[r²SCAN, against HSE06's band edges] InGa3N4 [Cm], Pd on Ga's site: donor CTL below the CB minimum = 1.23 eV, acceptor ionization energy ΔEA from the valence band edge = 1.65 eV, depth ΔE of the deepest defect level from the closer of Ec and Ev = 0.95 eV